Compound	Space group	Case	Theory	Remark	Result
tetragonal ScBa$_2$TaO$_6$	P4/mmm, no. 123	-	r²SCAN	doubtful	reciprocal of the direction-averaged inverse hole effective mass 0.819 m_e
monoclinic Cu$_2$InGaO$_4$	C2/m, no. 12	-2% strain applied along the [001] axis	r²SCAN	-	strain energy 2.848 meV/atom; axial stress under uniaxial loading (tensile positive) -3.708 GPa
Eu2Ni2Ga	Pbam	-	PBE+U	-	net magnetic moment μ 2.82 μB/atom
monoclinic ordered Ge$_{0.3}$Si$_{0.7}$	Cm, no. 8	shear strain of +3% between the [001] and [010] directions	GFN1-xTB (tight binding)	-	strain energy 2.445 meV/atom; shear stress 1.151 GPa